Calculated properties

compound & case & method & remark & C_Q (e²qQ/h) of ¹⁷O [MHz] \\
\hline
amorphous InGaZnO$_4$ (a-InGaZnO$_4$) & O atom (bonded to 1 In and 3 Zn; 2.73 Å from the defect) at interstitial H (charge +1; as a hydroxyl; nearest metals Zn at 2.4 Å, Zn at 2.5 Å, Zn at 2.6 Å, In at 2.7 Å and Zn at 2.9 Å) & LAK on r2SCAN geometries & such values missed their lab check; a learned potential made the glass; includes a lasting rearrangement of the glass & -2.32 \\